Calculated properties

| Compound | Symmetry | Method | Result |
|---|---|---|---|
| strontium bismuth ruthenium oxide Sr2BiRuO6 | P2_1/c, no. 14 | r²SCAN with spin–orbit coupling | orbital contribution to the Ru magnetic moment with spins oriented along [1 0 0.96] -0.016 μB; orbital moment μL of Ru for b-axis magnetisation -0.014 μB |
| C12H12Br2MnN4O2 | C2/c | r²SCAN with spin–orbit coupling | orbital contribution to the Mn magnetic moment with spins oriented along [−0.77 −0.03 1] 0.010 μB; orbital contribution to the Mn magnetic moment with spins oriented along [−0.05 1 0] 0.005 μB |